First-principles data

SnPt2Rb2 (Immm, #71), (0 0 1) facet
functional: GGA-PBE
surface energy: 0.13 J/m2

ZrP2 (Pnma, #62), (1 1 1) facet
functional: r2SCAN+rVV10
surface energy: 1.45 J/m2

BiPbTlPd (Cmc21, #36), (1 0 0) facet
functional: r2SCAN+rVV10
surface energy: 0.38 J/m2

WB3 (C2/m, #12), (3 1 0) facet
functional: r2SCAN meta-GGA
surface energy: 2.40 J/m2